When CuAg₂In₂ intermetallic (space group P3̄m1, trigonal) is calculated with HSE06 (remark: doubtful: it includes the strain energy of another functional's geometry), the formation energy is 0.01 eV atom⁻¹. When RhPd₄Zn₅ intermetallic (space group P4/mmm, tetragonal) is calculated with vdW-DF2, the formation energy is -0.45 eV atom⁻¹. We ran PBEsol+DMFT on the iron titanium silicide FeTi₂Si₂ (space group P4/mbm, tetragonal) and found that its largest long-lived d-shell local moment in the paramagnetic state is 0.712 Bohr magnetons, its maximum equal-time d-shell moment is 1.808 Bohr magnetons and its quasi-particle mass in units of the bare band mass is 1.886. We ran r2SCAN on Mg₂Y₃Al intermetallic (space group P3̄m1, trigonal) and found that its bulk modulus is 52 GPa. We ran MACE-MPA-0 (machine-learned potential) on Fe₅Sn₇ intermetallic (space group I4mm, tetragonal) (remark: without LO-TO splitting) and found that its highest-frequency Γ mode without LO–TO splitting is 214 cm⁻¹. When CoRhNi4Zn2C2 (space group I4/mmm) is calculated with PBEsol (remark: without LO-TO splitting), the highest-frequency Γ mode without LO–TO splitting is 824 cm⁻¹. We ran LDA on the scandium iron germanide ScFeGe (space group I4/mmm, tetragonal) (non-spin-polarized) (remark: doubtful: it includes the strain energy of another functional's geometry) and found that its energy relative to the ferromagnetically initialized state is -1.60 meV per Fe atom. When ZrHf4Co (space group P4/mmm) (-2.4% uniaxial strain along [001]) is calculated with r2SCAN, the theoretical band gap is 0.00 eV.